First-principles data

## orthorhombic Al₃Cu₂NiHfSc₂ (Amm2, orthorhombic), (010)-oriented surface, film thickness 12.0 Å
HISS results
calculated bandgap: 0.00 eV

## trigonal CuNiCo₄ (P3m1, trigonal), (112̄0)-oriented surface, film thickness 6.1 Å
DFT-PBEsol results
calculated bandgap: 0.00 eV

## orthorhombic Al₂Ga₃P₄Sb (Imm2, orthorhombic), (010)-oriented surface, film thickness 4.0 Å
hybrid DFT (HSE06) results
calculated bandgap: 1.69 eV

## IrCoGa2 (P4/mmm), (110) surface, 4.2 Å film
HISS results
calculated bandgap: 0.00 eV